Compound  Space group  Functional  Result
CoFe2  P-3m1  r2SCAN  ε_2 at 3 eV excluding the intraband (Drude) term 16; ε_2 at 5 eV excluding the intraband (Drude) term 5.5
K3Sb2ScSe6  C2/m  r2SCAN+rVV10  formation energy relative to the convex hull 13 meV atom⁻¹; cohesive energy 3.56 eV atom⁻¹; density ρ 4.38 g/cc; spin-orbit-corrected formation energy per atom -1.154 eV atom⁻¹